Computed values

[HSE06 ΔSCF on r2SCAN geometries] monoclinic hafnia, S_O–Sn_Hf, charge 0, on the O site with 3 Hf at 2.04 to 2.14 Å, atom: S with 1 Sn at 2.31 Å, 4 Hf at 2.43 to 3.12 Å and 6 O at 2.69 to 2.89 Å, part of the defect (remark: such values missed their lab check, which had only other elements): S 2p BE shift referenced to the sulfur-on-oxygen defect with charge 0 = 0.50 eV